Calculated properties

BiGe2InTe5 (space group P3m1)
functional: rev-vdW-DF2
density: 6.775 g/cm³
mean distance to the nearest neighbour: 2.983 Å
lattice constant a: 4.296 Å
lattice constant c: 16.98 Å
mean distance from the Bi site to its 6 nearest neighbours: 3.177 Å

AgCo2Sn (space group Pmm2)
functional: DFT (PBEsol)
density: 10.03 g/cm³
mean distance to the nearest neighbour: 2.641 Å
lattice constant a: 4.351 Å
lattice constant b: 5.338 Å
lattice constant c: 4.908 Å
mean distance from the Co site to its 12 nearest neighbours: 2.716 Å

GeSiC2 (space group P3m1)
functional: DFT (PBE)
density: 4.571 g/cm³
mean distance to the nearest neighbour: 1.924 Å
lattice constant a: 3.172 Å
lattice constant c: 10.40 Å
mean distance from the Ge site to its 4 nearest neighbours: 1.969 Å

Al3Nb3N8 (space group Pm)
functional: DFT (PBEsol)
density: 4.223 g/cm³
mean distance to the nearest neighbour: 1.894 Å
lattice constant a: 7.752 Å
lattice constant b: 3.315 Å
lattice constant c: 8.061 Å
β of the conventional cell: 116.4 °

HfSn3Se8 (space group Pmmm)
functional: DFT (PBEsol)
density: 6.398 g/cm³
mean distance to the nearest neighbour: 2.770 Å
lattice constant a: 5.201 Å
lattice constant b: 5.647 Å
lattice constant c: 10.31 Å
mean distance from the Se site to its 4 nearest neighbours: 2.853 Å

linnaeite (tricobalt tetrasulfide), uniaxial [001] strain of -0.8%
functional: DFT (PBE)
density: 5.071 g/cm³
mean distance to the nearest neighbour: 2.161 Å
shortest distance from Co to its first shell of neighbours: 2.125 Å
longest distance from Co to its first shell of neighbours: 2.257 Å
mean transverse strain: 0.274 %
lab value: unstrained Co3S4 (linnaeite, Fd-3m): density 4.88 g/cm³ (calculated from X-ray cell)

InAl3O6 (space group Cm)
functional: DFT (PBE)
density: 4.450 g/cm³
mean distance to the nearest neighbour: 1.834 Å
lattice constant a: 12.40 Å
lattice constant b: 3.070 Å
lattice constant c: 5.865 Å
β of the conventional cell: 102.8 °

BaCuSnSe4 (space group I4mm)
functional: DFT (PBEsol)
density: 5.628 g/cm³
mean distance to the nearest neighbour: 2.746 Å
lattice constant a: 4.745 Å
lattice constant c: 16.66 Å
mean distance from the Se site to its 2 nearest neighbours: 2.657 Å